Calculated properties

Crystal; Symmetry; System; Theory; Mean outward shift of the defect site's first shell of neighbours [Å]; Largest shift of a host atom [Å]
Rb4VS4; No. 215; neutral vanadium vacancy, 36-atom supercell; PBE; 0.854; 0.854
PtNi3Ge2Si2; No. 6; neutral antisite Si on the Ni sublattice (site 1 of 3), 32-atom supercell; PBE; 0.041; 0.237
B2 CoFe; -; neutral antisite Co on the Fe sublattice, 32-atom supercell; PBE; 0.018; 0.030
Ti3NbAl2C2; No. 156; neutral Ti vacancy (site 2 of 3), 32-atom supercell; PBE; 0.084; 0.084
ordered Sc0.5In0.5N; No. 12; neutral N vacancy (next to 3 In and 3 Sc), 24-atom supercell; PBE; 0.033; 0.170
YScTa2O8; P2; neutral Ta vacancy (site 2 of 2), 24-atom cell; LDA; 0.322; 0.547
ordered Cd0.5Zn0.5S; No. 156; neutral S vacancy (next to 1 Cd and 3 Zn), 32-atom supercell; PBEsol; -0.178; 0.974
manganese aluminate spinel; -; neutral Al vacancy, 56-atom supercell; r2SCAN; 0.282; 0.289